First-principles data

We ran optB86b-vdW on r2SCAN geometries on Cd migration by the vacancy mechanism in Ni2Si (Pnma) (on Ni's site, paired with a vacancy of Ni, axes b < a < c) (remark: not checked against measurements) and found that its impurity–vacancy binding energy (positive if attractive) is 0.33 eV.